Computed values

When SiH₃N(CH₃)₂ on Si-terminated tetragonal WSi₂(112) with 12.9 preadsorbed O atoms per nm² (1.24 nm² cell) is calculated with rev-vdW-DF2 (remark: the surface itself rearranges; may include a further rebuilding of the surface), the smallest bond length between N of the adsorbate and Si of the surface is 1.99 Å, the r(C–N) within the adsorbate is 1.50 Å, the r(N–Si) within the adsorbate is 1.86 Å and the r_max(Si–H), adsorbate-internal bonds is 1.49 Å.